Simulation summary

## WCo₄Pt intermetallic (No. 216)
r²SCAN results
remark: doubtful: the run may have ended in a false, metastable or unconverged electronic or spin state
lowest q = 0 optical phonon frequency ν_opt (minus sign if imaginary): -275.6 cm^-1

## calcium tungsten manganese phosphide CaWMnP₂ (No. 119), -1% uniaxial deformation along [100]
r²SCAN results
remark: doubtful
ΔE vs. the undeformed cell: 0.349 meV atom⁻¹
applied uniaxial stress (σ > 0 for tension): -0.550 GPa

## Y₃Co₇Pt₂ intermetallic (No. 166)
HSE results
computed band-gap energy: 0.00 eV

## TiPt5P (P4/mmm), +3% biaxial strain in the (001) plane, other dimensions held
LDA results
near-Fermi-level density of states (DOS, window half-width ≈ 0.2 eV): 0.681 states/eV per atom

## Cu3Ga3SiSe8 (P-4)
HSE results
computed minimum direct band gap: 2.015 eV

## Co₄Pt₅Cu intermetallic (No. 123), (001) plane strained biaxially by +3%
GAM results
total magnetic moment per atom: 1.04 μB/atom

## neodymium manganese oxide Nd₂MnO₄ (No. 139)
GGA-PBEsol results
D_calc: 7.412 g/cm³
mean distance to the closest neighbouring atom: 2.129 Å
cell parameter a: 3.859 Å
lattice constant c: 12.26 Å
mean bond length between the Mn site and its 4 nearest neighbours: 1.929 Å

## USn intermetallic (No. 194)
r²SCAN results
remark: doubtful: it relaxed to a cell whose proportions differ from the given one's by over 8%
near-Fermi-level density of states (DOS, window half-width ≈ 0.2 eV): 1.290 states/eV per atom
mean Fermi speed: 2.907 10⁵ m/s
degree of spin polarisation around E_F: 38.14 %
max. atomic spin moment m_s: 2.684 μ_B